Compound; Symmetry; Case; Functional; Result
MgBe2Se3; Cc; temperature: 300, mass of: Mg, mass: 65.4; Boltzmann equation in r²SCAN, with Mg's mass set to 65.4; "mean lattice thermal conductivity at 300 K by the Boltzmann equation in r2SCAN, with one element's mass changed 12.67 W/(m K); lattice thermal conductivity in its best direction at 300 K by the Boltzmann equation in r2SCAN, with one element's mass changed 13.06 W/(m K); lattice thermal conductivity in its worst direction at 300 K by the Boltzmann equation in r2SCAN, with one element's mass changed 12.40 W/(m K); ratio of the best direction's lattice thermal conductivity to the worst's at 300 K by the Boltzmann equation in r2SCAN, with one element's mass changed 1.05; mean lattice thermal conductivity with one isotope of each element at 300 K by the Boltzmann equation in r2SCAN, with one element's mass changed 13.54 W/(m K); mean width of the phonons, as a share of their frequency, at 300 K by the Boltzmann equation in r2SCAN, with one element's mass changed 0.68 %"
BaCeN2; P63/mmc; -; r²SCAN+rVV10; "density 6.96 g/cm³; energy above competing phases -108 meV/atom; cohesive energy 5.39 eV/atom"
La6FeTl2; C2/m; -; r²SCAN+rVV10; formation energy -0.2 eV per atom
Pb2Se3; P-3m1; (11-21) surface; r²SCAN+rVV10; surface energy 0.3 J/m²
Ca3TeO6; P21/c; -; HSE06; volume 13 Å³ per atom
CrAu4; I4/m; (110) surface; r²SCAN; surface energy 1.2 J/m²
ditantalum silicide (Ta2Si); I4/mcm; -; r²SCAN; "shear modulus 125 GPa; Young's modulus 317 GPa"
L21 Co2MnSb; -; -; r²SCAN, from the optical spectrum; plasma energy of the free electrons 5.23 eV